DFT results

When Zr2TiO3 in P-62m is calculated with r2SCAN+U with the gap of HSE06, with independent particles, the film's extinction coefficient k at 365 nm is 2.49 and the film's refractive index n at 365 nm is 2.14.
We ran r2SCAN+D4 on Ge4Te5 in P-3m1 and found that its ratio of the second-greatest to the greatest of the three principal plasma energies is 1, its share of sunlight that a flat surface absorbs is 43 % and its mean ε2 of the transitions between bands from 800 to 2500 nm is 16.6.
We ran DD-r2SCANH with spin-orbit coupling on LaAcO₂Te in Cmcm and found that its theoretical band gap is 3.2 eV.
When cubic perovskite SrVO₃ (start: PBEsol) is calculated with G₀W₀@PBEsol, the lifetime of electrons at 2 eV by G0W0 from PBEsol is 3.1 fs, the inelastic mean free path of electrons at 2 eV by G0W0 from PBEsol is 1.3 nm and the inelastic mean free path of electrons at 5 eV by G0W0 from PBEsol is 0.4 nm.
We ran HSE06 on Se₅S in P2/c and found that its theoretical least direct gap is 1.86 eV.
When MgBe₂H₆ in P3̄1m is calculated with r2SCAN, the bulk modulus is 72 GPa.
We ran PBEsol on a (1 0 0) slab of HoScZn in Pnma and found that its surface energy is 1.4 J/m2.
When CoGeTe in Pbca (temperature: 600) is calculated with a constant relaxation time in r2SCAN with spin-orbit coupling, the Seebeck coefficient without doping at 600 K is -3 μV/K.
When the (010) surface of In4GaN5 in Cmc21 is calculated with r2SCAN+rVV10, the ionization potential is 5.4 eV.
We ran r2SCAN on Sr3YO4 in I4/mmm and found that its width of the clear window above the lowest plasmon is 2.90 eV, its width of the hyperbolic range of photon energy is 0.00 eV, its chroma C* is 77, its lightness L* is 45, its redness a* is 58 and its yellowness b* is 51.
When Ag₂Ga₂Te₃Se in C2 is calculated with Boltzmann equation in r2SCAN+rVV10, the share of the lattice thermal conductivity that is tunnelling between modes at 300 K by the Boltzmann equation in r2SCAN is 8.81 %, the ratio of the best direction's lattice thermal conductivity to the worst's at 300 K by the Boltzmann equation in r2SCAN is 1.15, the lattice thermal conductivity in its worst direction at 300 K by the Boltzmann equation in r2SCAN is 0.96 W/(m K), the mean width of the phonons, as a share of their frequency, at 300 K by the Boltzmann equation in r2SCAN is 4.05 % and the mean lattice thermal conductivity at 300 K by the Boltzmann equation in r2SCAN is 1.05 W/(m K).
We ran r2SCAN+U on chromium tantalate in P4̄2₁m and found that its magnetic moment is 0.0 μB/atom.
We ran r2SCAN on a (0001) slab of KYHf₃CN₄ in P6₃mc (remark: may be polar) and found that its surface energy is 0.8 J/m2.
When a (0 1 1) slab of Hg₃SeS₂ in Pnma is calculated with r2SCAN+rVV10, the surface energy is 0.2 J/m2.
We ran r2SCAN on LiBiSiS₄ in P4/nnc and found that its density is 3.80 g/cm³ and its cohesive energy is 3.69 eV/atom.
We ran r2SCAN+D4 on LiCuS in R-3m and found that its density is 3.98 g/cm³.
We ran r2SCAN on HfSnO4 in Cmmm (temperature: 300) and found that its lattice thermal conductivity along c at 300 K by the Boltzmann equation in r2SCAN is 46.78 W/(m K).
We ran r2SCAN on scandium aluminate in Cmc2₁ and found that its theoretical band gap is 5.3 eV.
When HfTiNb₄S₁₈ in Pm is calculated with vdW-DF-cx, the formation energy is -1.0 eV/atom.
We ran r2SCAN on HfZr₅Ni₃ in Fmmm and found that its spin polarisation of the current, negative for the minority spin is 0.00 %, its lowest plasma frequency of any direction is 2.28 eV, its highest plasma frequency of any direction is 2.76 eV, its resistivity times mean free path is 19.0 10⁻¹⁶ Ω m², its resistivity times mean free path, along the best axis is 15.7 10⁻¹⁶ Ω m² and its resistivity times mean free path, along the worst axis is 22.1 10⁻¹⁶ Ω m².
When a (0 2 1) slab of SmNiB₄ in Cmmm (NM calculation) is calculated with r2SCAN, the work function is 3.8 eV.
We ran the bands' velocities (r2SCAN, with PBEsol's spin-orbit correction) on Rb2Au5In8 in P-3m1 (spin-orbit: if heavy) and found that its plasma energy in r2SCAN, with any correction for spin-orbit coupling is 3.63 eV.
We ran phonons at Γ and the response to a field (r2SCAN+rVV10) on AgHg₂AlTe₄ in I4̄2m (temperature: 600, bands: hse06, carriers: holes, doping: 19) and found that its static permittivity, as AMSET was given it is 17.2 and its polar phonon's effective energy is 10 meV.
We ran r2SCAN+rVV10 on CuBe₂GaSe₄ in I4̄ and found that its theoretical least direct gap is 1.77 eV.
When HgWS₂ in P3̄m1 is calculated with r2SCAN+rVV10, the formation energy is -0.7 eV/atom.
When RbKBa₂Ti₂Nb₂O₁₂ in Pm is calculated with r2SCAN, the static dielectric constant is 36.
When the (001) surface of Ag2ZnSnTeS3 in Cm is calculated with r2SCAN+rVV10 (remark: may be polar), the surface energy is 0.9 J/m2.
When Ba8Fe7GaSi4O28 in P2 is calculated with r2SCAN+U, the volume is 16 Å³/atom.
We ran r2SCAN+D4 on PtAuTe₂ in R3m and found that its shear modulus is 26 GPa and its Young's modulus is 67 GPa.
When GeSi₂ in P4₂/ncm is calculated with r2SCAN, the magnetic moment is 0.0 μB/atom.
We ran r2SCAN on calcium metatantalate in P4₂/mnm and found that its density is 7.31 g/cm³, its energy above competing phases is 75 meV/atom and its cohesive energy is 7.11 eV/atom.
When ZnSc₉N₁₀ in P4/m is calculated with r2SCAN (remark: the magnetic order is undecided), the largest atomic moment is 0.17 μB, the magnetisation is 0.03 T and the size of the spin polarisation at Fermi level is 36 %.